First-principles data

Compound & Symmetry & Case & Functional & Computed band gap [eV] \\
\hline
CoPdNi2 (11-20) & P3m1, No. 156 & 6.4 Å film & HSE & 0.00 \\